DFT results

rVV10 predicts that tetragonal SnGe3O4 (I4mm, No. 107) (remark: doubtful: the cell and its end members may not have kept one structure) has an enthalpy of mixing ΔH_mix from the P4/nmm end members SnO and GeO of 4.916 meV atom⁻¹.